First-principles data

1. clean TiN(100), ordered monolayer of C6H6O (R-OH → RO* + ½ H2, R = phenyl), 3.2 molecules per nm², 2 per cell: rev-vdW-DF2 (remark: this kind of calculation missed its lab check; such changes were mostly too negative; a ring has leant over, and binds through its carbons) change in work function after coating (Δφ) 0.88 eV
2. amorphous mixed oxide of indium, gallium and zinc in the atomic proportions 2:1:3, O atom (neighbours Ga at 1.90 Å (which has 4 O), Zn at 2.04 Å (4 O), Zn at 2.19 Å (4 O), In at 2.21 Å (5 O); 2.19 Å from the defect) at an O vacancy (charge 0; the missing O was bonded to 3 In and 1 Zn; nearest metals In at 2.2 Å, In at 2.3 Å, Zn at 2.4 Å, Zn at 3.2 Å and Zn at 3.2 Å), 1 eV broadening, energy scale calibrated to ZnO's measured peak: LAK with a full core hole on r²SCAN geometries (remark: such values missed their lab check; a learned potential made the glass; it may ionize in a larger cell; includes a lasting rearrangement of the glass) oxygen K-edge XAS onset (0.25 Mb cross-section threshold) 532.07 eV, E$_{centroid}$ (O K-edge XAS, 528–548 eV) 538.33 eV, energy position of peak 1 of 2 in the O K-edge X-ray absorption near-edge structure 534.4 eV, O K-edge photoabsorption peak location (no. 2 of 2) 546.7 eV
3. amorphous mixed oxide of indium, gallium and zinc in the atomic proportions 3:1:1, O atom (bonded to 2 In and 2 Zn; 2.85 Å from the defect) at an O vacancy (charge 0; the missing O was bonded to 1 In and 2 Ga; nearest metals In at 1.5 Å, Ga at 1.6 Å, Ga at 2.4 Å, Zn at 2.7 Å and In at 3.4 Å): r²SCAN (remark: such values missed their lab check; a learned potential made the glass) electric quadrupole coupling constant C_Q of the O-17 nucleus 2.81 MHz, quadrupole asymmetry parameter η 0.85
4. bare Ru(0001) surface, band of the symmetric Ru-O stretch of OH bonded to three Ru (one mode per cell) at the reacting site after the step H2O → OH* + H* (H2O dissociates at a bond to H), 1.0 nm² cell: r²SCAN+rVV10 (remark: the product may have lower forms) average length of the stretching bonds 2.176 Å, Cartesian IFC between the bonded atoms in the bond direction 3.9 eV/Å²
5. non-crystalline HfO$_2$ carrying 6.7 OH per nm² of surface, C atom (bonded to 2 H, N and C) of intact adsorbed HNEtMe, coverage 0.84 per nm²: HSE06 ΔSCF on r²SCAN+rVV10 geometries (remark: its lab check passed, but had no case like this; one small patch, and a learned potential made the glass) C 1s BE (vs. E$_{vac}$ of the adsorbate-free surface, one-point calibration to experiment) 290.73 eV
6. bixbyite In2O3 (space group Ia-3), Ag on In's site, on the In site with 6 O neighbours at a mean 2.18 Å, net spin 0 μB at charge +2 and 1 μB at charge +1: HISS (remark: a lower electronic state was found; such barriers missed their lab check, and real ones can be far lower) Marcus electron-capture barrier, q = +2 0.71 eV
7. clean Si(001)-2×1 at an in-plane strain of −1.5%, reaction Ga (adatom) + Si (top layer) → Ga (top layer) + Si (adatom) (an adatom's exchange into the top layer), 2.29 nm² cell: HSE06-D3(BJ)//r²SCAN+rVV10 (remark: not checked against measurements; its electronic state is in doubt) activation energy barrier (E$_a$) 1.79 eV, reverse activation energy 1.09 eV
8. diffusion of the B interstitial or interstitialcy along the Σ9 (221)[1-10] symmetric tilt grain boundary in diamond-cubic Si, charge 0: PBEsol (remark: not checked against measurements; a filled level lies in the conduction band, so the defect's own charge may not be the cell's) lowest-direction migration energy relative to bulk 0.51 eV, migration barrier in the easiest direction minus the bulk's, plus the segregation energy -0.32 eV
9. HfB2 (space group P6/mmm), V migration by the vacancy mechanism, on Hf's site, paired with a vacancy of Hf: optB86b-vdW on r²SCAN geometries (remark: not checked against measurements; may not be converged with the cell's size) solute–vacancy binding energy (positive = attractive) 0.32 eV
10. SiH$_4$* → SiH$_3$* + H*, Ni/Si-terminated NiSi(111), 1.9 Me-amd nm⁻² precoverage, 1.54 nm² cell, Me-amd: N,N'-dimethylacetamidinate: RPBE//rev-vdW-DF2 (remark: the search may have missed a lower arrangement of the layer) apparent activation barrier, referenced to the gas-phase reactant 0.57 eV
11. reaction Al(Me-amd)I* → AlI* + Me-amd* on Al-terminated NiAl(100), Me-amd: N,N'-dimethylacetamidinate: rev-vdW-DF2 (remark: this method puts whole depositions too far uphill) ΔE$_{rxn}$ (species adsorbed separately) -0.11 eV
12. pristine Rh(111), ordered monolayer of the alkyne C20H38 (R-C≡CH → RCC* + ½ H2, R = octadecyl), 5.36 molecules per nm², 1 per cell: r²SCAN+rVV10 on rev-vdW-DF2 geometries (remark: this kind of calculation missed its lab check; such changes were mostly too negative) change in work function after coating (Δφ) -1.50 eV
13. α-cristobalite SiO$_2$(101) surface with 4.9 single silanol groups per nm², Mg atom (bonded to 4 N, and to O of the surface) of intact adsorbed bis(N,N'-diisopropylacetamidinato)magnesium, coverage 0.61 per nm²: r²SCAN on r²SCAN+rVV10 geometries (remark: at best metastable, as a reacted form is lower) ground-state partial charge on Mg from Bader analysis 1.67 e, net Bader charge of the core-ionized magnesium atom, core-hole charge included 2.21 e, change in adsorbate Bader electron population from the ground state to the core-hole state (overestimates electron transfer) 0.10
14. amorphous In-Ga-Zn oxide (In:Ga:Zn = 1:2:1), O atom (bonded to 2 In and 1 Ga; 2.83 Å from the defect) at an O vacancy holding one H (charge -1; as H on metal; the missing O was bonded to 1 In and 2 Ga; nearest metals Ga at 1.7 Å, Ga at 2.1 Å, Ga at 2.5 Å, In at 3.2 Å and In at 3.4 Å): r²SCAN (remark: not checked against measurements; a learned potential made the glass; metals trap two of the electrons, and in HSE06 such forms are almost never as stable as charge +1; includes a lasting rearrangement of the glass; without the cell's charged background, about 0.2 eV higher per unit of positive charge; with the core hole its sign may differ) initial-state contribution to the O 1s binding energy shift from the average over O atoms in the defect-free film -0.26 eV, O 1s BE shift (initial state only, same atom, defective minus pristine) -0.03 eV
15. copper diffusion along the CSL heterointerface of Ir(111) and O-terminated low-quartz SiO$_2$(0001), matched at 13:4 surface cells, rotated by 13.9°, SiO2 strained by -0.4% and -0.4%: PBEsol (remark: the same calculation in r2SCAN missed its lab check; an idealized interface) activation energy for diffusion along [$\bar{1}$01] (including any defect formation energy) 1.05 eV, activation energy for diffusion along [1$\bar{2}$1] (including any defect formation energy) 1.05 eV, activation energy difference relative to bulk diffusion, along the easiest direction -3.31 eV, activation energy in the easiest direction minus the bulk value, plus the segregation energy -4.29 eV
16. zinc-blende GaAs (space group F-43m), Cr on Ga's site, charge 0, spin 3/2, about C3v symmetry, nucleus: As with 4 Ga at 2.45 to 2.46 Å, 6.18 Å from the atom with the most spin, mean of 6 alike: HSE06 Voronoi spin population of the atom -0.017 electrons, p contribution to the site's PAW-sphere spin magnetisation -0.010 electrons